When Pd3AgCu3AuIn4 in #156 is calculated with DFT (PBEsol), the electronic DOS in a window of about ±0.4 eV centered on the Fermi energy is 0.325 states/eV per atom. When a film, in (110) orientation, of TiNiGe (approximately 8 Å thick, indexed in the ordered unit cell, with Si on the outermost Ge sites) is calculated with HSE12s, the electron affinity (EA) is 3.74 eV. When the (10-10) surface plane of La2Pd4InAl in #164 (film thickness 11.7 Å) is calculated with MS1, the workfunction is 3.25 eV. When the (10-10) surface plane of Sc2BiSe in #166 (film thickness 6.9 Å) is calculated with DFT (r2SCAN), the average nearest-neighbour interatomic distance is 2.723 Å, the extent of the slab's atomic coordinates along the surface normal is 6.595 Å and the minimum interatomic distance is 2.575 Å. We ran hybrid DFT (HSE06) on tungsten at the gold position (W_Au) in δ-AuSn (substituted fraction x = 1/16) and found that its electronic DOS in a window of about ±0.4 eV centered on the Fermi energy is 0.377 states/eV per atom. We ran r2SCAN+rVV10 on Re substituting for Nb in BaNb2O6 in Pbam (1 in 8) and found that its substitution energy is 5.21 eV. We ran hybrid DFT (HSE06) on the (100) surface of KNOF2 in Pnma (13.8 Å film) and found that its computed band gap is 4.79 eV. We ran DFT (r2SCAN) on the (10-11) surface plane of HfAuN in #166 (film thickness 12.1 Å) (remark: doubtful: the cells may differ in a second way, such as a distortion that only some of them made, so their differences needn't come from the stated change) and found that its surface energy γ is 1.33 J m-2.